DFT results

bismuth on gallium phosphide (100) by r2SCAN meta-GGA → interface energy E_int 0.806 J m⁻²
tantalum diboride (0001)/V₂MoO₈ (010) stack by r2SCAN+rVV10 with HSE06 band edges (remark: this method failed a lab check: a barrier's change between two metals on one substrate) → n-type SBH -0.0707 eV, p-type SBH 2.02 eV
Pnma GeSe(001) on I-42d CuGaS2(110) by r2SCAN+rVV10 with HSE06 band edges → valence band discontinuity ΔEv (positive if higher in GeSe) 0.300 eV, conduction band discontinuity ΔEc (positive if higher in GeSe) -0.552 eV
tantalum (100)/lanthanum oxyorthosilicate (100) stack by r2SCAN+rVV10 with HSE06 band edges (remark: this method failed a lab check: a barrier's change between two metals on one substrate) → n-type SBH 1.40 eV, p-type SBH 4.84 eV
ScPt₃ (100)/rubidium calcium fluoride (100) stack by r2SCAN+rVV10 → minimum interfacial distance 2.09 Å, interface dipole 3.18 eV
neodymium nitride (100)/gallium arsenide (100) by r2SCAN+rVV10 with HSE06 band edges (remark: 4f levels left out) → valence band discontinuity ΔEv (positive if higher in NdN) -0.526 eV, conduction band discontinuity ΔEc (positive if higher in NdN) -1.34 eV
Ru₂B₃ (101̄1)/gold (111) stack by r2SCAN+rVV10 → W_sep 3.06 J m⁻², minimum interfacial distance 2.18 Å, V_CPD 0.190 eV
SrSn (010)/strontium germanate (111̄) stack by r2SCAN+rVV10 → minimum interfacial distance 2.33 Å, interface dipole -0.921 eV